Simulation summary

1. freestanding (001)-oriented monoclinic Hf$_{0.5}$Zr$_{0.5}$O$_2$ (P21/c) thin film with a thickness of 8 cation layers, hafnium and zirconium occupying alternate planes, 2 H$_2$O added to each face of the 27 Å² cell: r2SCAN+rVV10 (remark: not checked against measurements) energy measured from the monoclinic (P21/c) bulk and a reservoir of free H$_2$O at 0 K -9.0 meV per cation, relative energy of the parent bulk polymorph, referenced to bulk monoclinic P21/c 0.4 meV per cation
2. freestanding (110)-oriented monoclinic ZrO$_2$ (P21/c) thin film with a thickness of 8 cation layers, after adsorption of 2 H$_2$O per 39 Å² on each of the two surfaces: one-shot HSE06 on r2SCAN+rVV10 orbitals and geometries (remark: not checked against measurements) energy measured from the monoclinic (P21/c) bulk and a reservoir of free H$_2$O at 0 K 51.0 meV per cation
3. a free-standing (101) film of 6 cation layers cut from tetragonal (P42/nmc) HfO2, indexed on a 3.6 × 3.6 × 5.2 Å cell, with 2 H2O taken up on each face per 45 Å² cell: LDA on r2SCAN+rVV10 geometries (remark: not checked against measurements) energy measured from the monoclinic (P21/c) bulk and a reservoir of free H$_2$O at 0 K 146.5 meV per cation, relative energy of the parent bulk polymorph, referenced to bulk monoclinic P21/c 114.6 meV per cation